Calculated properties

At the HSE06-D3(BJ)//r2SCAN+rVV10 level, the reaction Ru(tmm)(CO)3 → Ru(tmm)(CO)2* + CO (Ru(tmm)(CO)3 = tricarbonyl(trimethylenemethane)ruthenium) on chlorinated monoclinic HfO2(-111), with 2.3 terminal Cl and 6.9 bridging Cl per nm² (1.31 nm² cell) (remark: not checked against measurements; includes the strain of a crowded layer) shows a final-state energy with products adsorbed, relative to reactants at infinite separation of 0.70 eV, a ΔEr for non-interacting reactants going to non-interacting products of 0.95 eV and a desorption energy of the gaseous by-product of 0.25 eV.
According to optB88-vdW//r2SCAN+rVV10, the reaction Mo(CO)3(cht·H)* + H2 → Mo(CO)2(cht·H)(H2)* + CO on methylated amorphous SiO2 (a model of SiOCH), with 2.8 Si-CH3 and 1.4 OH per nm², carrying the product of O-H* + Mo(cht)(CO)3 → O-Mo(CO)3(cht·H)* (1.45 nm² periodic slab model) (remark: not checked against measurements; one patch of a glass that a learned potential made; the precursor's own reaction is doubtful; the slab may have a lower form) has a final-state energy with products adsorbed, relative to reactants at infinite separation of 0.76 eV, a ΔEr for non-interacting reactants going to non-interacting products of 1.07 eV and a desorption energy of the gaseous by-product of 0.30 eV.
At the optB88-vdW//r2SCAN+rVV10 level, the reaction Mo(CO)6 → Mo(CO)5* + CO* at a full inhibitor layer of (dimethylamino)dimethyl(octyl)silane (bound by SiMe2(nOct)(NMe2) → SiC11H26N* + CH3*; 1.3 per nm²) on clean (110) facet of W (1.48 nm² periodic slab model) (remark: not checked against measurements; the inhibitors move aside, over an unknown barrier) shows a final-state energy with products adsorbed, relative to reactants at infinite separation of -2.86 eV.
According to rev-vdW-DF2//r2SCAN+rVV10, the reaction [C2H3O2]* + Ru(chd)(CO)3 → [C2H3O2]Ru(chd)(CO)2* + CO (Ru(chd)(CO)3 = tricarbonyl(1,3-cyclohexadiene)ruthenium) at a full inhibitor layer of acetic acid (bound by AcOH → C2H3O2* + ½ H2; 6.7 per nm²), less one molecule per cell, on clean (111) facet of Cu (1.48 nm² periodic slab model) (remark: not checked against measurements) has a final-state energy with products adsorbed, relative to reactants at infinite separation of 1.12 eV and a ΔEr for non-interacting reactants going to non-interacting products of 1.14 eV.